Calculated properties

Q: What does PBEsol ΔSCF on r²SCAN+rVV10 geometries give for a surface Ti atom (bonded to 8 Si, and to F of the adsorbate; 0.1 Å above the adsorbate-free surface's top heavy atom) beside intact adsorbed SiF4 on clean C54 TiSi2(001) surface (coverage 0.64 per nm²) (remark: its lab check passed, but had no case like this; the thin slab distorts; the surface is metastable, as it has a lower form; a bond of the surface opens)?
A: The core-level Ti 2p3/2 binding-energy shift (relative to the substrate's own line) is 0.79 eV.

Q: What does HSE06 ΔSCF on r²SCAN+rVV10 geometries give for a Ti atom (in Cl3Ti; bonded to 3 Cl, and to 2 O of the surface) of the adsorbed product of the step O-H* + TiCl4 → O-TiCl3* + HCl on hydroxylated anatase TiO2(001), with 4.7 terminal OH per nm² (coverage 0.78 per nm²) (remark: not checked against measurements; the real surface's full reconstruction is left out; the product may have lower forms; less sure, as electrons probably drifted into a level that the hole pulls down; less sure for a transition metal in a compound)?
A: The core-level Ti 2p3/2 binding-energy shift (relative to Ti bonded to 4 Cl in gaseous TiCl4) is -1.43 eV.

Task: estimate the r²SCAN ΔSCF on r²SCAN+rVV10 geometries result for a surface Ti atom (bonded to 5 N, and to F of the adsorbate; 0.1 Å below the adsorbate-free surface's top heavy atom; one of 4 alike) beside intact adsorbed SiF4 on clean TiN(100) surface (coverage 0.86 per nm²) (remark: its lab check passed, but had no case like this).
Answer: core-level Ti 2p3/2 binding-energy shift (relative to the substrate's own line) 0.07 eV, initial-state part of the Ti 2p3/2 shift (relative to the substrate's own line) 0.17 eV and final-state (screening) part of the Ti 2p3/2 shift (relative to the substrate's own line) -0.10 eV

Q: What does r²SCAN ΔSCF on r²SCAN+rVV10 geometries give for a Ti atom (in Cl3H2HfO3Ti; bonded to 2 O and 3 Cl) of the adsorbed product of the step Hf-O-H* + TiCl4 → Hf-O-TiCl3* + HCl (earlier: HfCl4 binds at O-H and loses Cl as HCl, then H2O replaces the grafted group's Cl with OH, releasing HCl (three times)) on (101) surface of α-cristobalite SiO2 with a single-silanol density of 4.9 nm⁻² (coverage 0.61 per nm²) (remark: not checked against measurements; the product may have lower forms; less sure for a transition metal in a compound)?
A: The core-level Ti 2p3/2 binding-energy shift (relative to Ti bonded to 4 Cl in gaseous TiCl4) is -1.03 eV, the initial-state part of the Ti 2p3/2 shift (relative to Ti bonded to 4 Cl in gaseous TiCl4) is -0.37 eV and the final-state (screening) part of the Ti 2p3/2 shift (relative to Ti bonded to 4 Cl in gaseous TiCl4) is -0.66 eV.

Q: What does RPBE ΔSCF on r²SCAN+rVV10 geometries give for a Ti atom (bonded to 4 Br, and to 4 Ru of the surface) of intact adsorbed TiBr4 on pristine Ru(0001) (coverage 0.99 per nm²) (remark: not checked against measurements; partly dissociated, with a bond stretched by over 18%; less sure for a transition metal in a compound)?
A: The core-level Ti 2p3/2 binding-energy shift (relative to Ti bonded to 4 Br in gaseous TiBr4, after adding the adsorbate-free surface's work function) is -4.48 eV.